Ca2VO4, (010)-cut slab, ca. 14 Å thick, in the ordered crystal's own setting, outermost Ca sites occupied by Pb
functional: PBEsol
average DOS within approximately ±0.2 eV of the Fermi level: 0.303 states/eV per atom
spin polarization P close to the Fermi level: 83.44 %
highest spin magnetic moment among all atomic sites: 0.780 μB

(0001) Sc4HfAl2 surface [R-3m], 7.3 Å slab
functional: MS1
average DOS within approximately ±0.2 eV of the Fermi level: 1.454 states/eV per atom